DFT results

| compound | space group | system | functional | remark | result |
|---|---|---|---|---|---|
| SnPtS₂Se₂ | P2/m | atomically thin sheet, 1 ML | DFT-LDA | - | conduction-band effective mass 0.45 m0 |
| BiSb₃Te₆ | - | neutral Sb_Te defect (site 5 of 6) in a sheet, 20-atom simulation cell, with respect to the elemental phases | AM05 | doubtful: it includes the strain energy of another functional's geometry | ΔE_f 0.98 eV |
| ordered BiBr₀.₅I₂.₅ | Cm | neutral Br_I defect (site 1 of 3), simulation box of 24 atoms | HSE06@PBE | - | calculated maximum bandgap in the neighbourhood of the Fermi energy 3.138 eV; calculated E_LUMO − E_HOMO 3.138 eV |
| HgZnSSe | P3m1 | (11-20) surface plane, 8.0 Å slab | rSCAN | - | E_vac − E_CBM 4.27 eV |
| Zr₂Mo₂S₇Br | Cm | distant pair | r2SCAN meta-GGA | doubtful | density of states within about 0.4 eV of the Fermi energy 0.351 states/eV per atom |
| Ge₂SiC | P3m1 | Sb_Ge defect (next to 1 C), 1 out of 18 | GGA-PBE | - | density of states within about 0.4 eV of the Fermi energy 0.185 states/eV per atom |
| Mg₂CdZnO₄ | Pmm2 | Bi_Zn defect, 1 out of 4 | r2SCAN meta-GGA | - | substitution energy E_sub 3.56 eV |
| gold(I) bromide | P4₂/ncm | atomically thin sheet, 5-layer slab | HSE06@PBE | - | calculated min. direct gap 2.426 eV |